With WC, we obtain for Ba3Sc2Bi4 [C2/m] a theoretical smallest direct gap of 0.501 eV.
Calculations on Hf2GeSiO8 [P2/m] (using the Hf2SnSiO8 cell parameters) with DD-RSH-CAM yield a theoretical band gap of 4.33 eV.
Calculations on NbV3Mo2Si2 [Pmm2] (+1.5% strain along [010], no Poisson relaxation) with HSE yield a density of states within about 0.2 eV of the Fermi level of 0.309 states/eV per atom, an energy relative to the unstrained cell of 4.252 meV/atom and a uniaxial stress, positive in tension of 6.434 GPa.
With MACE-MPA-0 (machine-learned potential), we obtain for AuCuSe [Cmcm] a bulk modulus of 47 GPa.
Calculations on Hf5Fe4Ge [P4/mmm] with PBEsol+DMFT yield a theoretical band gap of 0.00 eV.
With HISS, we obtain for 3R-tantalum carbosulfide [R-3m] (ε_biax = +1% in the (0001) plane) a theoretical band gap of 0.00 eV.
With r²SCAN, we obtain for C4H14F2CoN2O6 [P2_1/c] a shear modulus (Hill average) of 11.15 GPa, a Young's modulus (Hill average) of 29.10 GPa, a largest spin moment on one atom of 2.693 μB, a Poisson's ratio (Hill average) of 0.305, a longitudinal speed of sound in a polycrystal of 4.487 km/s and a transverse speed of sound in a polycrystal of 2.378 km/s.
Calculations on Cr4Sn [I4/m] with r²SCAN yield a bulk modulus of 222 GPa.